{"formula": "Fe4 Ni1 O12 Ti3", "sg": "P1", "xc": "r2SCAN+U", "formation energy [eV/atom]": -2.31}
{"formula": "Ba1 Bi2", "sg": "P21/m", "xc": "r2SCAN+rVV10", "formation energy [eV/atom]": -0.82}
{"formula": "Ga3 V1", "sg": "C2/m", "case": "spin-paired calculation", "xc": "DFT-r2SCAN", "calculated band gap [eV]": 0.00}
{"formula": "Ba3 Sb2 Te2 Zn2", "sg": "R-3m", "xc": "r2SCAN+rVV10", "volume [Å³/atom]": 34.8}
{"formula": "As2 Be1 Mg2", "sg": "P-4m2", "xc": "DFT-r2SCAN", "net magnetic moment [μB/atom]": 0.00}
{"formula": "Ce3 N6 Ti2", "sg": "I4/mmm", "xc": "DFT-r2SCAN", "formation energy [eV/atom]": -1.76}
{"formula": "Cu5 Ni2 O7", "sg": "P-1", "xc": "DFT-r2SCAN", "volume [Å³/atom]": 9.7}
{"formula": "B2 Ba2 Ca1 O6", "sg": "C2/m", "xc": "r2SCAN+rVV10", "formation energy [eV/atom]": -3.16}
{"formula": "Cs6AgSbTe", "sg": "Imm2", "xc": "r2SCAN+rVV10", "density [g/cm³]": 3.66, "energy above competing phases [meV/atom]": 88, "cohesive energy [eV/atom]": 2.05}
{"formula": "Ba1 Cd1 Pt1", "sg": "Pnma", "xc": "DFT-r2SCAN", "density [g/cm³]": 9.28, "energy above competing phases [meV/atom]": -11, "cohesive energy [eV/atom]": 3.64, "states at Fermi level [per eV per atom]": 0.32}
{"formula": "Cl3 Ir2 Rh1 Te3", "sg": "Cmc21", "xc": "r2SCAN+D4", "volume [Å³/atom]": 23.8}
{"formula": "Ce1 Si2 Tc1", "sg": "Cmcm", "xc": "DFT-PBE", "volume [Å³/atom]": 18.6}